Calculated properties

PBEsol predicts that the In3 P2 Sb1 (100) surface in No. 119 (thickness t = 10.8 Å) has a specific surface energy of 0.55 J m⁻².